DFT results

detailed balance with unit sticking on r2SCAN+rVV10//rev-vdW-DF2 predicts that SiH3N(CH3)2/W(110) (remark: the same calculation in rev-vdW-DF2 missed its lab check on binding energies) has a log10 k_des(200 °C) in s⁻¹ of -20.7, a log10 k_des(300 °C) in s⁻¹ of -13.7 and a log10 k_des(400 °C) in s⁻¹ of -8.9.

detailed balance with unit sticking on rev-vdW-DF2 gives SiF3N(CH3)2 on a C54 TiSi2(131) surface terminated by both Si and Ti atoms (indexed with a < b < c) (remark: this method missed its lab check on binding energies) a log10 k_des(200 °C) in s⁻¹ of 7.2, a log10 k_des(300 °C) in s⁻¹ of 9.0 and a log10 k_des(400 °C) in s⁻¹ of 10.3.

detailed balance with unit sticking on r2SCAN+rVV10//rev-vdW-DF2 predicts that CO/MoSi2(110) (tetragonal phase, Mo/Si-terminated) (remark: the same calculation in rev-vdW-DF2 missed its lab check on binding energies) has a log10 k_des(200 °C) in s⁻¹ of -5.9, a log10 k_des(300 °C) in s⁻¹ of -2.2 and a log10 k_des(400 °C) in s⁻¹ of 0.4.

detailed balance with unit sticking on r2SCAN+rVV10//rev-vdW-DF2 predicts that the cyclo[CH2CH2CH2CH2CH2] surface species on cobalt (0001) (remark: the same calculation in rev-vdW-DF2 missed its lab check on binding energies) has a log10 k_des(200 °C) in s⁻¹ of 9.5, a log10 k_des(300 °C) in s⁻¹ of 10.5 and a log10 k_des(400 °C) in s⁻¹ of 11.2.

detailed balance with unit sticking on r2SCAN+rVV10//rev-vdW-DF2 gives SiF3CH3 adsorbed on Si-terminated MnP-type RhSi(011) (axes b < a < c) (remark: the same calculation in rev-vdW-DF2 missed its lab check on binding energies) a log10 k_des(200 °C) in s⁻¹ of 11.8, a log10 k_des(300 °C) in s⁻¹ of 12.4 and a log10 k_des(400 °C) in s⁻¹ of 12.7.

detailed balance with unit sticking on r2SCAN+rVV10//rev-vdW-DF2 gives PH3 adsorbed on Ru(0001) (remark: the same calculation in rev-vdW-DF2 missed its lab check on binding energies; some starts fell apart, so it may be short-lived) a log10 k_des(200 °C) in s⁻¹ of -3.4, a log10 k_des(300 °C) in s⁻¹ of -0.2 and a log10 k_des(400 °C) in s⁻¹ of 2.0.

detailed balance with unit sticking on rev-vdW-DF2 gives C2H6 adsorbed on Hf/N-terminated HfN(100) (remark: this method missed its lab check on binding energies; the program warned about an electronic state) a log10 k_des(200 °C) in s⁻¹ of 11.8, a log10 k_des(300 °C) in s⁻¹ of 12.2 and a log10 k_des(400 °C) in s⁻¹ of 12.4.

detailed balance with unit sticking on optB88-vdW//rev-vdW-DF2 gives Al(CH3)F2/Mo(111) (remark: the same calculation in rev-vdW-DF2 missed its lab check on binding energies) a log10 k_des(200 °C) in s⁻¹ of -12.7, a log10 k_des(300 °C) in s⁻¹ of -7.4 and a log10 k_des(400 °C) in s⁻¹ of -3.6.